Calculated properties

DFT-PBEsol predicts that orthorhombic CoNi2Pd (space group Cmmm) has a DOS within ~0.2 eV of EF of 1.419 states/eV per atom, a Fermi-surface average of vF of 2.365 10⁵ m/s, a degree of spin polarisation around EF of -77.36 % and a largest local spin magnetic moment μ_spin of 1.949 Bohr magnetons. DFT-PBE predicts that trigonal Au3Pd2Cu2Al2 (space group P3m1) (+1.5% uniaxial deformation along [0001]) has a DOS within ~0.2 eV of EF of 0.342 states/eV per atom. RPBE predicts that SrNbO3 (space group I4/mcm) has a DOS within ~0.2 eV of EF of 0.258 states/eV per atom. PBE+D3(BJ) predicts that cubic copper (space group Fm-3m) has a DOS within ~0.2 eV of EF of 0.293 states/eV per atom and a Fermi-surface average of vF of 11.07 10⁵ m/s. RPBE predicts that LaNi2ZnSi (space group I4mm) has a DOS within ~0.2 eV of EF of 0.885 states/eV per atom. optB86b-vdW gives trigonal PdAgCuIn (space group P3m1) a DOS within ~0.2 eV of EF of 0.334 states/eV per atom and a Fermi-surface average of vF of 8.473 10⁵ m/s. DFT-PBE gives CuMnP (space group P4/nmm) (-1.2% uniaxial strain along [100]) a DOS within ~0.2 eV of EF of 0.304 states/eV per atom, a largest local spin magnetic moment μ_spin of 2.808 Bohr magnetons, an energy relative to the unstrained structure of 0.823 meV per atom and a uniaxial stress (tension positive) of -1.536 GPa. AM05 gives B2 MgLa a DOS within ~0.2 eV of EF of 0.994 states/eV per atom and a Fermi-surface average of vF of 3.683 10⁵ m/s.